Computed values

gaseous ZrO(OH), name: hydroxooxozirconium by ωB97M-V//ωB97X-D3(BJ) -> proportion of Zr 5s character in the vertically ionised molecular orbital 63 %, proportion of Zr 4d character in the vertically ionised molecular orbital 26 %, weight of the vertical-ionisation hole orbital outside the span of the occupied free-atom shells 8 %, rms radius of the orbital vacated by ionization without geometry relaxation 1.9 Å
gaseous ZrHF, name: fluorohydridozirconium by ωB97M-V//ωB97X-D3(BJ) -> proportion of Zr 5s character in the vertically ionised molecular orbital 54 %, proportion of Zr 4d character in the vertically ionised molecular orbital 38 %, weight of the vertical-ionisation hole orbital outside the span of the occupied free-atom shells 7 %, rms radius of the orbital vacated by ionization without geometry relaxation 1.8 Å